Computed values

With MACE-MPA-0 (machine-learned potential), we obtain for Hg3Al2Se6 (R3) a formation energy of -0.48 eV/atom.